DFT results

- α-GaN, Fe dopant on a Ga site adjacent to an O dopant on a N site, charge 0, spin 2, about Cs symmetry, nucleus: Ga with 4 N at 1.91 to 1.96 Å, 3.2 Å from the atom with the most spin, mean of 2 alike: PBEsol on HSE06 geometries (remark: the isotropic part lacks core polarization) isotropic hyperfine parameter a(⁶⁹Ga) 12.2 MHz, ⁶⁹Ga anisotropic hyperfine parameter b (A∥ = a + 2b) 0.82 MHz
- β-Ga2O3 (space group C2/m), Re on Ga's site, charge +2, spin 1, on the Ga site with 6 O at a mean 2.00 Å, about C1 symmetry, nucleus: Ga with 6 O at 1.90 to 2.12 Å, 3.13 Å from the atom with the most spin: DFT-HSE06 (remark: the isotropic part lacks core polarization) isotropic hyperfine parameter a(⁶⁹Ga) 65.4 MHz, ⁶⁹Ga anisotropic hyperfine parameter b (A∥ = a + 2b) 2.22 MHz
- InGaZnO4 (space group P2/m), Li on Zn's site next to Mg on Zn's site, Ga and Zn ordered in rows, charge +1, spin 1, about Cs symmetry, nucleus: Ga with 5 O at 1.87 to 2.12 Å, 1.92 Å from the atom with the most spin, mean of 2 alike: DD-PBE0 on HSE06 geometries (remark: the isotropic part lacks core polarization) isotropic hyperfine parameter a(⁶⁹Ga) -40.8 MHz, ⁶⁹Ga anisotropic hyperfine parameter b (A∥ = a + 2b) -0.59 MHz
- zinc-blende GaAs (space group F$\bar{4}$3m, cubic), Cr dopant on a Ga site, charge -1, spin 2, about Cs symmetry, nucleus: Ga with 4 As at 2.44 to 2.47 Å, 3.99 Å from the atom with the most spin, mean of 4 alike: DFT-HSE06 (remark: the isotropic part lacks core polarization) isotropic hyperfine parameter a(⁶⁹Ga) 20.7 MHz, ⁶⁹Ga anisotropic hyperfine parameter b (A∥ = a + 2b) 0.53 MHz
- zinc-blende GaP (space group F-43m), S on P's site next to a vacancy of Ga, charge -1, spin 1/2, about Cs symmetry, nucleus: Ga with 4 P at 2.37 to 2.41 Å, 2.37 Å from the atom with the most spin, mean of 2 alike: PBEsol on HSE06 geometries (remark: the isotropic part lacks core polarization) isotropic hyperfine parameter a(⁶⁹Ga) 31.4 MHz, ⁶⁹Ga anisotropic hyperfine parameter b (A∥ = a + 2b) 7.25 MHz